Simulation summary

HSE06 ΔSCF on r2SCAN+rVV10 geometries run on dried amorphous SiO2 surface with strained, exposed Si and a free OH density of 1.4 nm⁻², O atom (bonded to P, and to Si of the surface) of intact adsorbed BuPO3H2, surface concentration Γ = 0.69 nm⁻² (remark: its lab check passed, but had no case like this; one small patch, and a learned potential made the glass; the surface is metastable, as it has a lower form; at best metastable, as a reacted form is lower) finished: O 1s XPS binding energy referred to the vacuum level of the surface before adsorption and calibrated to a single measured peak = 539.09 eV, O 1s CLS relative to the substrate component = 0.93 eV